First-principles data

We ran r²SCAN+rVV10 with HSE06 band edges on cubic SrS(100) covered by tetragonal Sn(100) (remark: this method failed a lab check: a barrier's change between two metals on one substrate) and found that its electron barrier is 1.59 eV and its hole barrier is 1.83 eV.
We ran r²SCAN+rVV10 with HSE06 band edges on the Au(110)/single-layer MoSe₂ junction (remark: this method failed a lab check: a barrier's change between two contacts, against spectra) and found that its electron barrier is 0.570 eV and its hole barrier is 1.24 eV.
When hexagonal BeO(101̄0) covered by fcc Ag(110) is calculated with r²SCAN+rVV10 with HSE06 band edges (remark: this method failed a lab check: a barrier's change between two metals on one substrate), the electron barrier is 4.85 eV and the hole barrier is 4.75 eV.
We ran r²SCAN+rVV10 with HSE06 band edges on cubic K₂PtCl₆(110) covered by fcc Al(110) (remark: this method failed a lab check: a barrier's change between two metals on one substrate) and found that its electron barrier is 0.291 eV and its hole barrier is 2.63 eV.